PBEsol + harmonic transition-state theory on rescaled r2SCAN geometries and vibrations gives S interstitial migration in Mo3Si (Pm-3n) (under 1 bar each of H2S and H2, as if the solution stayed dilute and no compound formed) (remark: not checked against measurements) a log10 permeability in atoms/(m·s) at 100 °C of -58.7, a log10 permeability in atoms/(m·s) at 400 °C of -23.5 and a log10 permeability in atoms/(m·s) at 800 °C of -7.1.